{"formula": "B1 MgO", "case": "Ga_Mg-Ga_Mg associate, charge +1, spin 1/2, about C2v symmetry, nucleus: Ga with 6 O at 2.07 to 2.27 Å, part of the defect and with the most spin", "xc": "HSE06", "remark": "this charge is never the stable one; the isotropic part lacks core polarization", "gallium-69 hyperfine parameter along the principal axis of weakest coupling [MHz]": 7691, "gallium-69 hyperfine parameter along the principal axis of second-strongest coupling [MHz]": 7693, "⁶⁹Ga principal hyperfine coupling constant (largest in magnitude) [MHz]": 7710}
{"formula": "Rh(100) surface step from RhO(acac)* to Rh(acac)* + O*", "case": "acac: acetylacetonate", "xc": "r²SCAN+rVV10//rev-vdW-DF2", "remark": "this method puts whole depositions too far uphill", "reaction energy for separately adsorbed reactants and products [eV]": 0.09}
{"formula": "reaction Zr(CH3NCH2)* → Zr* + CH3NCH2* on Al-terminated D023-ZrAl3(110)", "xc": "rev-vdW-DF2", "remark": "this method puts whole depositions too far uphill", "reaction energy for separately adsorbed reactants and products [eV]": 0.71}
{"formula": "amorphous oxide of Ga and Zn in the atomic ratio 2:1", "case": "Zn atom (bonded to 5 O; to 6 O without the defect; 3.70 Å from the defect) at interstitial H (charge -1; as a hydroxyl; nearest metals Ga at 2.4 Å, Zn at 2.5 Å, Zn at 2.6 Å, Zn at 2.6 Å and Ga at 2.7 Å)", "xc": "r²SCAN", "remark": "such values missed their lab check; a learned potential made the glass; metals trap two of the electrons; includes a lasting rearrangement of the glass", "nuclear quadrupole coupling constant C_Q of ⁶⁷Zn [MHz]": 23.9, "η (EFG)": 0.70}
{"formula": "interfacial Cr in Mo(110)/bcc Ta(110) matched in a coincidence cell", "case": "1 solute per 0.63 nm², 9:8 surface unit cell match, twist angle 19.5°, Ta strain 1.1% and 1.1%", "xc": "PBEsol", "remark": "not checked against measurements; an idealized interface, with no sites tried inside the Ta; an atom of the conductor has entered the other material", "segregation energy at the most stable site, relative to a substitutional site in bulk Mo (negative = favorable segregation) [eV]": -0.26}
{"formula": "rutile (TiO2)", "case": "Rh_Ti, charge +1, spin 1, about Cs symmetry, nucleus: O with 3 Ti at 1.93 to 1.97 Å, 4.02 Å from the atom with the most spin, mean of 4 alike", "xc": "DD-PBE0 on HSE06 geometries", "isotropic part of the ¹⁷O hyperfine tensor [MHz]": -0.69, "electron–nuclear dipolar coupling constant T for ¹⁷O (A∥ = A_iso + 2T) [MHz]": -0.90, "oxygen-17 quadrupole coupling constant (QCC) [MHz]": 1.46, "net spin within the atom's Voronoi cell [electrons]": 0.009}
{"formula": "TiN(335) slab", "sg": "Fm-3m", "case": "unreconstructed, vicinal to Ti-terminated (111), lowest-energy step-edge termination (PBEsol, midway chemical potentials), least-coordinated atom N with 3 neighbours, 1.3 excess N atoms per period relative to bulk and terraces", "experiment": "TiN (Fm-3m): work function 4.7 eV", "xc": "RPBE on rescaled PBEsol geometries", "remark": "not checked against measurements", "work function Φ [eV]": 4.11}
{"formula": "fluorinated m-ZrO2(-111), F areal density 18.0 × 10¹⁴ cm⁻²", "case": "top Zr atom (originally bonded to 6 F; already out on the surface, 6.4 Å from its lattice site) carrying 2 N2H4, restructured surface, 1.33 nm² supercell", "xc": "r²SCAN+rVV10", "remark": "includes a rearrangement of the surface; the surface has many rebuilt forms, and lower ones may exist; the surface is metastable, as it has a lower form", "Bader atomic charge of Zr [e]": 2.71, "total Bader charge on the ligands [e]": 0.43, "outward movement of the Zr atom [Å]": -1.25, "length of the shortest bond between Zr and a surface atom [Å]": 2.17, "number of remaining Zr–surface bonds": 4}
{"formula": "amorphous Ga-Zn oxide (Ga:Zn = 1:2)", "case": "Zn atom (bonded to 5 O; 3.61 Å from the defect) at an O vacancy (charge 0; the missing O was bonded to 1 Ga and 2 Zn; nearest metals Ga at 1.5 Å, Zn at 1.5 Å, Zn at 2.1 Å, Ga at 3.2 Å and Zn at 3.4 Å)", "xc": "r²SCAN", "remark": "such values missed their lab check; a learned potential made the glass", "nuclear quadrupole coupling constant C_Q of ⁶⁷Zn [MHz]": 12.7, "η (EFG)": 0.15}
{"formula": "p(2×2)-reconstructed Si(100) (initially bare, buckled dimers) after an uptake of 8.5 F atoms nm⁻²", "case": "one impact of a neutral 25 eV Ar atom, projectile launched perpendicular to the surface, aimed to miss fluorine at height 1.4 Å by 0.78 Å and silicon at depth 0.1 Å by 0.24 Å, 0 K substrate, negative depths lie above the highest host atom", "xc": "r²SCAN molecular dynamics", "remark": "one trajectory, not a mean", "kinetic energy carried by the projectile 68.4 fs into the trajectory [eV]": 0.15, "kinetic energy carried by the projectile 109.2 fs into the trajectory [eV]": 0.28, "kinetic energy carried by the projectile 151.1 fs into the trajectory [eV]": 0.31, "kinetic energy carried by the projectile 235.1 fs into the trajectory [eV]": 0.29, "kinetic energy carried by the projectile 277.1 fs into the trajectory [eV]": 0.28}
{"formula": "uncovered In0.5Ga0.5As (110) crystal face", "case": "etch step *AsH + HF(g) → F (on 1 In) + *AsH-H (HF splitting its H-F bond; once the site has reacted with 1 HF), cell area 1.46 nm²", "xc": "r²SCAN+rVV10", "remark": "the alloy is an ordered stand-in; the saddle covers only a later part of the step", "As-H distance at the transition state (a bond that the reaction forms) [Å]": 1.64, "scissile F–H bond length in the transition structure [Å]": 1.37, "lower bound on the imaginary frequency of the transition state [1/cm]": 258}
{"formula": "Ru(tmm)(CO) adsorbed on Al/Ru-terminated RuAl(110)", "case": "tmm: trimethylenemethane", "xc": "RPBE//rev-vdW-DF2", "remark": "the same calculation in rev-vdW-DF2 missed its lab check", "formation energy (reference phases: Ru(s), CH4(g), H2O(g), H2(g)) [eV]": 6.33}
{"formula": "short-circuited W(110)/Hf0.5Zr0.5O2(001)/W(110) capacitor with a polar Pca2_1 film", "case": "8-cation-plane film, ordered cation arrangement, bcc W electrodes strained in-plane to match the film, sharp interfaces, single domain, P referenced to the cubic fluorite phase and pointing up, H interstitial between cation planes 4 and 5 counted from the bottom, 1 per 79 Å², charge-neutral supercell", "xc": "RPBE on r²SCAN+rVV10 geometries", "remark": "not checked against measurements", "energy to add one H relative to H2 at 0 K, uncorrected [eV]": 1.31}
{"formula": "CdTe (F-43m) with I on 3.12% of the Te sites (4.5×10²⁰ cm⁻³)", "case": "periodic array of neutral dopants, at the undoped r2SCAN+rVV10 lattice, no spin-orbit coupling", "xc": "r²SCAN", "remark": "the same calculation in HSE06 missed its lab check; the sampled k-points may miss some valleys", "optical band gap widening (undoped host, same electron concentration, jellium background) [eV]": 1.101, "electron optical effective mass (undoped host, same electron concentration, jellium background) [mₑ]": 0.360, "unscreened plasma energy ħω_p of the undoped host at the same electron density in jellium [eV]": 1.32}
{"formula": "bixbyite In2O3", "sg": "Ia-3", "case": "Mo on In's site next to Si on In's site, charge +2, spin 1, on the In site with 6 O at a mean 2.19 Å and the In site with 6 O at a mean 2.19 Å, about C1 symmetry, nucleus: In with 6 O at 2.11 to 2.35 Å, 3.42 Å from the atom with the most spin", "xc": "DD-PBE0 on HSE06 geometries", "remark": "the isotropic part lacks core polarization", "indium-115 isotropic HFC constant [MHz]": 78.1, "anisotropic ¹¹⁵In hyperfine interaction constant b (A∥ = a + 2b) [MHz]": 1.66}
{"formula": "amorphous oxide of In and Ga in the atomic ratio 1:1", "case": "O atom (bonded to 3 In; 3.59 Å from the defect) at interstitial H (charge -1; as a hydroxyl; nearest metals Ga at 2.3 Å, Ga at 2.5 Å, In at 2.5 Å, In at 3.2 Å and In at 3.2 Å)", "xc": "LAK on r²SCAN geometries", "remark": "such values missed their lab check; a learned potential made the glass; metals trap two of the electrons, and in HSE06 such forms are almost never as stable as charge +1; includes a lasting rearrangement of the glass", "¹⁷O quadrupole coupling constant (C_Q) [MHz]": 5.09}
{"formula": "clean AlAs(110) surface", "case": "reaction H2S(g) → SH* + H* (dissociative adsorption; SH goes to the Al atom and H to the As atom) at two bonded surface atoms (bare Al and bare As), cell area 1.36 nm²", "xc": "HSE06-D3(BJ)//r²SCAN+rVV10", "remark": "not checked against measurements", "energy of adsorption of the unreacted species (exothermic taken as negative) [eV]": -1.18, "final-state energy referenced to the separated reactants [eV]": -1.38}
{"formula": "Cu", "sg": "Fm-3m", "case": "randomly placed Cl atoms on Cu sites, 5.8 defects per 100 lattice sites", "xc": "PBEsol", "shortest Cl–Cl distance [Å]": 2.84, "closest Cl···Cu contact [Å]": 2.28, "shortest Cu–Cu distance [Å]": 2.31}
{"formula": "interstitial C near the interface of amorphous Al2O3 on amorphous InGaZn4O7", "case": "1.8 Å into the amorphous InGaZn4O7 from interface 1, bonded to 3 O at charge +4, bonded to 1 O + 2 Zn at charge 0", "xc": "HSE06", "remark": "one site in one model; its depth differs with its charge", "integrated spin density in charge state +4 [μB]": 0.00, "nearest-neighbor distance of the C atom, to O, charge state +4 [Å]": 1.254, "intrinsic atomic orbital charge, C atom, q = +4 [e]": 0.75}
{"formula": "the reaction AlI3* → AlI2* + I* on Al-terminated Al3Ti(110) precovered with 8.6 CH3 per nm²", "case": "1.4 nm² cell", "xc": "RPBE//rev-vdW-DF2", "remark": "the layer has a lower arrangement that the search missed; the layer is metastable; only an estimate, as no saddle converged; the reactant is unbound in this method, so this means little", "forward activation barrier from the adsorbed reactant [eV]": 4.18}
{"formula": "substrate-free Hf0.5Zr0.5O2 film with a thickness of 6 cation layers, cut parallel to the (010) plane of the polar Pca21 crystal", "case": "polar axis c, Hf and Zr in alternate planes, 2×1 cell, bare, doped with 1 Ge for Hf per 53 Å² cell, dopants in the second cation layer", "xc": "one-shot HSE06 on r²SCAN+rVV10 orbitals and geometries", "remark": "not checked against measurements; the k-mesh can miss a band edge", "E_vac − E_VBM at the surface closest to the dopants [eV]": 9.00, "ionization energy at the surface far from the dopants [eV]": 8.84, "E_vac − E_CBM at the surface near the dopants [eV]": 3.88, "χ (surface far from the dopants) [eV]": 3.72, "theoretical energy band gap (counting any surface states) [eV]": 5.13}
{"formula": "corundum (Al2O3)", "case": "Hf_Al-N_O associate, charge-state-specific ground-state geometry", "xc": "HSE06", "remark": "not checked against measurements", "(1+/0) donor level above the valence band [eV]": 2.15, "pressure coefficient of the (+1/0) charge transition level with respect to the valence band edge [meV/GPa]": 0, "pressure coefficient of EC − ε(+1/0) [meV/GPa]": 51}
{"formula": "(110) ZnF2 surface", "case": "reaction Zn(CH3CN)* + 2 F* → Zn vacancy + ZnF2(CH3CN)(g) at a top Zn atom (originally bonded to 5 F), 1.65 nm² supercell", "xc": "HSE06-D3(BJ)//r²SCAN+rVV10", "remark": "not checked against measurements", "energy to desorb the etch product [eV]": 4.14}
{"formula": "amorphous phase of In-Ga-Zn-O with 2:1:3 cation stoichiometry", "case": "Zn atom (with a share of the trapped electrons; neighbours O at 2.02, 2.08 and 2.10 Å; nearest metal Zn at 2.43 Å; 1.63 Å from the defect) at an O vacancy (charge 0; the missing O was bonded to 1 In, 1 Ga and 2 Zn; nearest metals Zn at 1.6 Å, Zn at 1.6 Å, In at 2.0 Å, Ga at 2.3 Å and Zn at 3.3 Å)", "xc": "r²SCAN", "remark": "such values missed their lab check; a learned potential made the glass", "nuclear quadrupole coupling constant C_Q of ⁶⁷Zn [MHz]": 21.7, "η (EFG)": 0.06}